Simulation summary

crystal	space group	functional	lowest optical phonon frequency at Γ (imaginary shown as negative) [cm^-1]
ZrV2C2	R-3m	r2SCAN meta-GGA	138.2